Calculated properties

DFT-PBEsol run on ordered CdS0.5Se0.5 [R-3m] (remark: without LO-TO splitting) finished: highest-frequency Γ mode without LO–TO splitting = 218 cm⁻¹
DFT-PBE run on FeCoPd2 [F-43m] finished: D(E) averaged from about 0.2 eV below to about 0.2 eV above EF = 1.035 states/eV per atom, average Fermi velocity = 2.629 10⁵ m/s, spin polarisation in the vicinity of the Fermi level = -68.64 %, max. atomic spin moment ms = 3.060 Bohr magnetons
PET-MAD-S 1.6 (machine-learned potential) run on ordered Hf1.5Ti0.5AlC [P3m1] finished: elastic stiffness coefficient c44 = 114.4 GPa, Poisson's ratio (Voigt–Reuss–Hill average) = 0.167, longitudinal sound speed in the polycrystalline material = 5.703 km s⁻¹, transverse wave speed cT in a polycrystalline solid = 3.607 km s⁻¹, θD from elastic constants = 471.3 K
PET-OMat-S (machine-learned potential) run on ordered Ta0.4Nb0.6P [C2/m] finished: atomic volume = 16.5 Å³/atom
DFT-PBE run on RuMoWTiO8 [Pm] (remark: doubtful) finished: max. atomic spin moment ms = 0.088 Bohr magnetons
SCAN run on FePd3Ni3Al [P-4m2] finished: calculated E_gap = 0.00 eV
DFT-PBEsol run on ordered Si0.5Ge2.5N4 [Pm], under biaxial strain of +1.5% in the (001) plane finished: calculated direct band gap = 2.346 eV
DFT-HSE06 run on ScTe3, isolated sheet finished: calculated E_gap = 0.00 eV
GFN1-xTB (tight binding) run on ordered Sn0.375Si0.625 [R3m], under biaxial strain of +0.8% in the (0001) plane finished: atomic volume = 26.0 Å³/atom
DFT-PBE run on Pd2SiGe [P21] finished: cell parameter a = 4.966 Å, b-axis lattice constant = 4.722 Å, c-axis lattice parameter = 5.416 Å, theoretical density = 8.250 g/cm³, average nearest-neighbor distance = 2.501 Å, ∠(a, c) of the conventional cell = 96.41 °
revTPSS run on D023 HfAl3 finished: D(E) averaged from about 0.2 eV below to about 0.2 eV above EF = 0.287 states/eV per atom
PET-OMat-S (machine-learned potential) run on L12 Ni3Mn [Pm-3m] finished: bulk modulus B0 = 178 GPa
DFT-PBEsol run on PbHgSSe [P3m1] finished: atomic volume = 31.0 Å³/atom
DFT-HSE06 run on MgO [Fm-3m] finished: calculated direct band gap = 6.235 eV [lab value: band gap = 7.6 eV]
DFT-PBEsol run on ZrTiSi2 [Pmmm], at 12 GPa finished: D(E) averaged from about 0.2 eV below to about 0.2 eV above EF = 0.481 states/eV per atom, average Fermi velocity = 5.219 10⁵ m/s
MACE-MPA-0 (machine-learned potential) run on SnSi2O6 [C222], uniaxial strain ε = +1.2% along [010] finished: atomic volume = 16.5 Å³/atom
DFT-PBE run on Ta3VO10 [Pm], uniaxial strain ε = +2% along [100] finished: atomic volume = 13.9 Å³/atom
DFT-PBEsol run on Mg2SnBr6, isolated sheet, biaxial strain ε∥ = +0.8% finished: average nearest-neighbor distance = 2.709 Å, height difference Δz between the highest and lowest atoms = 3.239 Å, shortest center-to-vertex distance in the Sn coordination polyhedron = 2.956 Å, maximum first-shell Sn–neighbour separation r_max = 2.975 Å
DFT-PBE run on SrTiO3 [Imma] finished: formation energy per atom = -3.16 eV/atom [lab value: SrTiO3 (Pm-3m): formation enthalpy = -1672.4 kJ/mol (298 K)]
DFT-r2SCAN run on TaGe [P6_3/mmc] (remark: doubtful) finished: density of states at the Fermi energy = 0.841 states/eV per atom, average Fermi velocity = 3.913 10⁵ m/s
DFT-PBE run on ordered Sn0.5Ge0.25Si0.25 [Pmm2] finished: D(E) averaged from about 0.2 eV below to about 0.2 eV above EF = 0.050 states/eV per atom
DFT (LDA) run on KNO3 phase IV [Pnma], +2% biaxial strain in the (001) plane finished: maximum first-shell O–neighbour separation r_max = 1.254 Å, (001) out-of-plane strain = -2.017 %
DFT-PBE run on InP3O9 [Cc], under biaxial strain of -0.5% in the (001) plane finished: strain energy = 0.380 meV/atom, average of the two in-plane principal stresses (tension taken as positive) = -0.567 GPa
DFT-PBEsol run on Bi2Te2Se, sheet, +1.6% biaxial strain in its plane (remark: without LO-TO splitting) finished: highest-frequency Γ mode without LO–TO splitting = 154 cm⁻¹